Simulation summary

LAK ΔSCF on r2SCAN geometries predicts that an In atom (neighbours O at 2.04, 2.06, 2.20, 2.24 and 2.33 Å; nearest metal In at 2.95 Å) in amorphous In-Ga-Zn oxide (In:Ga:Zn = 3:2:1) (defect-free, quenched sample 8) (remark: not checked against measurements; a learned potential made the glass) has an In 3d XPS binding energy shift vs. the mean over In atoms in the defect-free film of -0.07 eV. B3LYP-D4/C-PCM predicts that the first transition state in the aqueous cleavage of the Si-N bond of Si(OSi(OH)3)(OH)2-NHSiH3 (a cluster model of nitride with silica on it) by two HF (3 further explicit waters, etchant at 1 mol/L, its parts already together, associative path; at this point: Si-F forms and H transfer) has a silicon–nitrogen separation along the bond to the leaving group of 1.829 Å, an imaginary frequency (absolute value) of 147 cm⁻¹, a Si-F distance (forming bond) of 2.375 Å and a bond angle between the attacking and departing groups of 174 degrees. HSE06 gives the S-vacancy pair (S_C–Vac_Si) in 4H-SiC (4H polytype, charge -1, spin 1/2, on the hexagonal site of C and the quasi-cubic site of Si, about C1 symmetry, nucleus: C with 3 Si at 1.84 to 1.85 Å, with the most spin) a ¹³C Fermi contact term a of 107 MHz, a dipolar part of the ¹³C hyperfine interaction, (A∥ − A_iso)/2 of 62.0 MHz, an atomic spin population (Voronoi partitioning) of 0.715 electrons, a N_s↑ − N_s↓ in the atom's PAW sphere of 0.027 electrons and an integrated p spin density inside the atomic PAW sphere of 0.352 electrons. HSE06 gives the Si-Sn pair (Si_Zn–Sn_Zn) in ZnO (lowest-energy configuration for each charge state) (remark: not checked against measurements) a relaxation volume in charge state +2 with the Fermi level at the valence band maximum of 10.7 Å^3, a relaxation volume at charge +2, Fermi level at the bottom of the conduction band of 15.9 Å^3, a dE_f/dε_∥ ((001) biaxial strain, tension positive, charge state +2, E_F = E_VBM) of -75 meV/%, a strain derivative of the defect formation energy for uniaxial stress along [100] (tensile strain positive), charge state +2, E_F at the VBM, minimum over defect orientations of -35 meV/% and a maximum strain derivative of the defect formation energy over orientations, uniaxial tension along [100], charge state +2, Fermi level at the VBM of 6 meV/%. HSE06 on r2SCAN geometries gives an O atom (neighbours In at 2.16 Å (which has 6 O), In at 2.20 Å (4 O), In at 2.30 Å (6 O), In at 2.32 Å (6 O); 3.62 Å from the defect) at an O vacancy holding one H (charge 0; as H on metal; the missing O was bonded to 3 In and 1 Zn; nearest metals In at 2.0 Å, In at 2.1 Å, In at 2.4 Å, Zn at 2.5 Å and Zn at 3.5 Å) in amorphous oxide with a metal composition of In:Ga:Zn = 2:1:1 (remark: not checked against measurements; a learned potential made the glass; it may ionize in a larger cell; this form is never the stable one in HSE06) a ¹⁷O isotropic hyperfine coupling constant of -74.1 MHz, a ¹⁷O hyperfine tensor eigenvalue closest to zero of -63.2 MHz, an intermediate-magnitude principal value of the ¹⁷O hyperfine tensor of -64.0 MHz and a largest-magnitude principal value of the ¹⁷O hyperfine tensor of -95.1 MHz. r2SCAN predicts that wurtzite Al0.75Sc0.25N:Si with 6.25% cation-site substitution and 2.08% of cation sites vacant for charge compensation ((0001)-oriented film at -3% epitaxial strain, biaxial, one Al32Sc12Si3N48 special quasirandom structure, uniform switching through the hexagonal layered (h-BN-type) phase) (remark: not checked against measurements) has a ferroelectric switching barrier of 496.5 meV per formula unit, an energy of the polarization-reversed state with respect to the starting state, for a fixed dopant arrangement of -1.8 meV per formula unit and a half of the polarisation reversal 2P_s along the c-axis of 132.6 μC/cm2. ωB97X-D3(BJ) gives the transition state of the gas-phase protolysis Al(CH3)3 + PH3 → Al(CH3)2(PH2) + CH4 (singlet path) a H-C distance (forming bond) of 1.53 Å and a forming-bond H-C Mayer BO of 0.29. HSE06 on r2SCAN geometries predicts that an O atom (bonded to 2 In and 1 Ga; 3.13 Å from the defect) at an O vacancy (charge 0; the missing O was bonded to 3 In and 1 Ga; nearest metals Ga at 1.8 Å, In at 2.0 Å, In at 2.0 Å, In at 2.8 Å and In at 3.6 Å) in amorphous indium gallium oxide with an atomic In:Ga ratio of 1:2 (remark: such values missed their lab check; a learned potential made the glass) has an electric quadrupole coupling constant C_Q of the O-17 nucleus of 5.77 MHz.